Ru(0001) slab with H adatoms in threefold fcc sites at full monolayer coverage, C atom (in C16H40N4Ta, which has no bond to the surface; bonded to 2 H, N and C; one of 6 alike) of reacted Ta(NtBu)(NEt2)3 (turned into C16H40N4Ta (with H from the slab, with no bond to the surface)), coverage 0.63 per nm² by r2SCAN on r2SCAN+rVV10 geometries (remark: other products may be lower) → ground-state partial charge on C from Bader analysis 0.42 e, initial-state C 1s CLS range over like atoms (max − min) 0.69 eV
HfO2(001) (monoclinic, aminated, 3.8 bridging NH2 + 3.8 bridging OH per nm²), C atom (bonded to 3 H and C) of intact adsorbed EtOH, coverage 0.95 per nm² by r2SCAN on r2SCAN+rVV10 geometries (remark: the surface is metastable, as it has a lower form) → ground-state partial charge on C from Bader analysis -0.01 e, Bader charge on C in the core-hole state, including the charge of the hole -1.14 e, screening electrons gained by the adsorbate with the core hole (Bader count, which overstates charge transfer) 0.09